Formula & Symmetry & System & Functional & Remark & Result \\
\hline
disilicon dinitride oxide (Si$_2$N$_2$O) & #36 & Si2N2O-type (a > b > c), shear in the [010] direction on the (001) plane, remaining stresses relaxed to zero & r²SCAN & - & distance between the Si-N neighbours that the load stretches most (at 0% shear strain) 1.723 Å; distance between the Si-N neighbours that the load stretches most (at 1.4% shear strain) 1.727 Å; distance between the Si-N neighbours that the load stretches most (at 3.5% shear strain) 1.733 Å; distance between the Si-N neighbours that the load stretches most (at 7% shear strain) 1.744 Å; distance between the Si-N neighbours that the load stretches most (at 10.5% shear strain) 1.755 Å; distance between the Si-N neighbours that the load stretches most (at 14% shear strain) 1.767 Å \\
fluorinated wurtzite ZnO(10-10), with 11.9 F per nm² & - & Si atom (bonded to 2 N and 2 C) of intact adsorbed SiMe2(NMe2)2, coverage 0.75 per nm² & PBEsol ΔSCF on r2SCAN+rVV10 geometries & not checked against measurements; the surface is metastable, as it has a lower form; a bond of the surface opens & core-level Si 2p3/2 binding-energy shift (relative to Si bonded to 2 N and 2 C in gaseous SiMe2(NMe2)2) 1.65 eV \\
ferroelectric o-phase (Pca21) Hf$_{0.5}$Zr$_{0.5}$O$_2$ (001) layer between two grounded Ti-terminated TiN (111) contacts & - & 8 cation planes thick, ordered alloy, rock-salt TiN strained to fit the film, abrupt single-domain model, polarization counted from cubic fluorite, with La in place of all the outermost cations and 1/2 O removed for each outermost cation at its top interface, polarized toward the top interface & LDA on r2SCAN+rVV10 geometries & not checked against measurements; sensitive to spin; the reference film became distorted at an interface & shift of the top interface's electron barrier from the stoichiometric interface's 0.50 eV \\
gaseous Pd(allyl)F & - & name: (allyl)fluoropalladium & G0W0@ωB97X-D3(BJ)//ωB97X-D3(BJ) & not checked against measurements & binding energy of occupied level 7 (counted from the highest, with levels of like energy grouped) 12.1 eV; binding energy of occupied level 8 (counted from the highest, with levels of like energy grouped) 12.5 eV; binding energy of occupied level 9 (counted from the highest, with levels of like energy grouped) 13.3 eV; binding energy of occupied level 10 (counted from the highest, with levels of like energy grouped) 14.6 eV; binding energy of occupied level 11 (counted from the highest, with levels of like energy grouped) 15.2 eV; binding energy of occupied level 12 (counted from the highest, with levels of like energy grouped) 16.1 eV \\
beta-Si3N4 & P63/m & Ag on Si's site, charge -2, spin 1/2, about Cs symmetry, nucleus: Si with 4 N at 1.67 to 1.74 Å, 3.06 Å from the atom with the most spin & DD-PBE0 on HSE06 geometries & - & net spin on the atom (in its Voronoi cell) 0.010 electrons \\
amorphous In-Zn-O with In:Zn = 1:2 & - & O atom (bonded to 2 In and 2 Zn; 3.44 Å from the defect) at interstitial H (charge -1; as a hydroxyl; nearest metals In at 2.5 Å, In at 2.6 Å, In at 2.8 Å, In at 2.9 Å and In at 3.3 Å) & r²SCAN & such values missed their lab check; a learned potential made the glass; metals trap two of the electrons, and in HSE06 such forms are almost never as stable as charge +1; includes a lasting rearrangement of the glass & quadrupole coupling C_Q of ¹⁷O 2.80 MHz; field-gradient asymmetry η 0.40 \\
wurtzite indium nitride & #186 & In-site Pd (Pd$_{In}$) & HSE & this charge state isn't settled & distance from the Pd atom to its nearest neighbour, N (charge +3) 1.79 Å; displacement of the Pd atom from the lattice site (charge +3) 0.59 Å; distance from the Pd atom to its nearest neighbour, N (charge 0) 2.13 Å; displacement of the Pd atom from the lattice site (charge 0) 0.01 Å \\
SiH$_2$Cl$_2$* dissociation into SiHCl$_2$* and H* on Si-terminated NbSi$_2$(10-12) with 6.5 preadsorbed Br atoms per nm² & - & supercell area of 1.53 nm² & RPBE//rev-vdW-DF2 & not checked against measurements; the surface itself rearranges; an adsorbed state may be short-lived & reaction energy (each species adsorbed separately) 1.18 eV \\
substitutional N on the O site near the interface of SiO$_2$ on the polar faces of Al$_{0.25}$Ga$_{0.75}$N & - & 2.1 Å into amorphous SiO$_2$ from interface 2 (N face, (000-1), of Al$_{0.25}$Ga$_{0.75}$N against SiO$_2$), site bonded to 1 Ga + 1 Si & HSE & one site in one model; this method missed its lab check & transition level above valence band of Al0.25Ga0.75N (+2/+1) 0.85 eV; transition level below conduction band of Al0.25Ga0.75N (+2/+1) 2.87 eV; transition level above valence band of amorphous SiO2 (+2/+1) 1.71 eV; transition level below conduction band of amorphous SiO2 (+2/+1) 5.77 eV; transition level above valence band of Al0.25Ga0.75N (+1/0) 1.65 eV; transition level below conduction band of Al0.25Ga0.75N (+1/0) 2.07 eV \\
reaction MoO2(acac)2* → MoO2(CH3C(O)CHC(CH2)O)(acac)* + H* on Mo(321) precovered with 16.2 B per nm² & - & 1.67 nm² cell, acac: acetylacetonate & rev-vdW-DF2 & this method missed its lab check on clean surfaces' barriers & activation barrier from the adsorbed reactant 0.81 eV; energy of the transition state relative to the gas-phase reactant -3.36 eV \\
amorphous InGaZnO4 & - & reaction Ga-O + NH3 → Ga-NH2 + H-O of one molecule with one Ga-O bond, at one 1.84 Å bond picked as typical, with the attacked Ga bonded to 4 O, and the leaving O to 2 Ga and 1 Zn at angles of 118° and 122° to the bond, with the molecule beside it, before it reacts & r2SCAN+rVV10 & a learned potential made the glass; other bonds change too & distance from the attacked Ga to the leaving O 1.84 Å; distance from the attacked Ga to the molecule's N 3.35 Å; distance from the molecule's N to the transferred H 1.02 Å; distance from the leaving O to the transferred H 2.30 Å \\
O-doped 4H-SiC (P6₃mc, 3.0×10²¹ cm⁻³, 6.25% of Si sites substituted) & - & periodic neutral impurity centers of C$_{1h}$ symmetry, pseudo-cubic site with a first shell of 4 C, pristine r2SCAN lattice vectors, non-SOC calculation & TASK on r2SCAN geometries & not checked against measurements; the structure may be peculiar to so small a cell; another form is close in energy, and other methods may prefer it; the conduction band edge is ill-defined & shift on doping of the lowest level into which the conduction band edge splits 0.029 eV; spectral weight of the lowest level into which the conduction band edge splits 24 %; shift on doping of the second-lowest level into which the conduction band edge splits 0.281 eV; spectral weight of the second-lowest level into which the conduction band edge splits 27 %; shift on doping of the third-lowest level into which the conduction band edge splits 0.378 eV; spectral weight of the third-lowest level into which the conduction band edge splits 10 % \\